First-principles data

crystal; symmetry; system; method; remark; ΔE_f [eV]
ordered Cd0.125Zn0.875S0.875Se0.125; P3m1; O_i⁰ center, 48-atom simulation cell, with respect to the elemental phases; r2SCAN+D3(BJ); -; -0.04
Zr2Ti6Si7Ge; Cm; neutral Ti vacancy (site 5 of 5), 32-atom cell, from the pure elements; r²SCAN; -; 3.46
MgSc2Pd3; P4/mmm; neutral Pd vacancy (next to 6 Pd and 8 Sc), 24-atom cell, from the pure elements; HSE06; doubtful: it includes the strain energy of another functional's geometry; 2.47
ordered NbAs0.25P0.75; Cm; V_Nb⁰ center (site 1 of 8), 32-atom simulation cell, with respect to the elemental phases; PBEsol; -; 4.44
CuGaAl; P4/nmm; V_Ga⁰ center, 24-atom simulation cell, with respect to the elemental phases; PBEsol; -; 1.69
Ti2WTa2C5; R-3m; V_Ta⁰ center, 40-atom simulation cell, with respect to the elemental phases; r²SCAN; -; 4.96
Fe2Co3Pd3; P-4m2; V_Pd⁰ center (next to 4 Co, 4 Fe and 4 Pd), 32-atom simulation cell, with respect to the elemental phases; PBEsol; -; 2.00
YFe4Ni8; C2/m; V_Ni⁰ center (14-fold site), 26-atom simulation cell, with respect to the elemental phases; PET-OMat-S (machine-learned potential); -; 1.71